Calculated properties

We ran r2SCAN+rVV10 on an S atom (in SH; bonded to H, and to Si of the surface; donating an H bond to N) of the adsorbed product of the step NH2* + H2S → SH* + NH3 on NH2/NH-terminated β-Si3N4(10-10) with 4.5 NH2 nm⁻² and 4.5 NH nm⁻² (coverage 0.76 per nm²) (remark: the product may have lower forms) and found that its bond length S-H is 1.39 Å, its bond length S-Si (to the surface) is 2.15 Å, its hydrogen-bond length from H to its acceptor (donated to N) is 1.74 Å and its height above the adsorbate-free surface's top heavy atom is 0.4 Å.